Within DD-PBE0 on HSE06 geometries, Ti on Si's site next to interstitial H in beta-Si3N4 [P63/m] (charge 0, spin 1/2, about Cs symmetry, nucleus: Ti with 5 N at 1.91 to 2.54 Å and 1 H at 2.32 Å, part of the defect and with the most spin) (remark: transition-metal guests' couplings missed their lab check; the orbital term is left out, and may be large) is found to have a ⁴⁷Ti anisotropic hyperfine coupling b (A∥ = a + 2b) of 13.5 MHz.